Computed values

1. β-boron oxide [No. 36]: DFT (r2SCAN) (remark: without LO-TO splitting) maximum zone-center phonon frequency (no LO-TO splitting) 1256 1/cm
2. Al2CdSiAs4 [No. 121]: r2SCAN+rVV10 (remark: without LO-TO splitting) maximum zone-center phonon frequency (no LO-TO splitting) 404 1/cm
3. AlB2P3O12 [P1]: DFT (r2SCAN) (remark: without LO-TO splitting) maximum zone-center phonon frequency (no LO-TO splitting) 1279 1/cm
4. SnF3 [No. 148]: DFT (r2SCAN) (remark: without LO-TO splitting) maximum zone-center phonon frequency (no LO-TO splitting) 558 1/cm
5. Li2NaSb [No. 44]: DFT (r2SCAN) (remark: without LO-TO splitting) maximum zone-center phonon frequency (no LO-TO splitting) 354 1/cm
6. BaBr2Cl4 [No. 97]: DFT (r2SCAN) (remark: without LO-TO splitting) maximum zone-center phonon frequency (no LO-TO splitting) 266 1/cm
7. MgLiSCl [No. 26]: DFT (r2SCAN) (remark: without LO-TO splitting) maximum zone-center phonon frequency (no LO-TO splitting) 439 1/cm
8. stannous sulfate [No. 11]: r2SCAN+rVV10 (remark: without LO-TO splitting) maximum zone-center phonon frequency (no LO-TO splitting) 1133 1/cm
9. InYLi2O4 [No. 119]: DFT (r2SCAN) (remark: without LO-TO splitting) maximum zone-center phonon frequency (no LO-TO splitting) 533 1/cm
10. AlNaSiO4 [No. 82]: DFT (r2SCAN) (remark: without LO-TO splitting) maximum zone-center phonon frequency (no LO-TO splitting) 973 1/cm
11. Ge3SeS2 [No. 36]: DFT (r2SCAN) (remark: without LO-TO splitting) maximum zone-center phonon frequency (no LO-TO splitting) 309 1/cm
12. Cs2LuF5 [I-4m2]: DFT (r2SCAN) (remark: without LO-TO splitting) maximum zone-center phonon frequency (no LO-TO splitting) 465 1/cm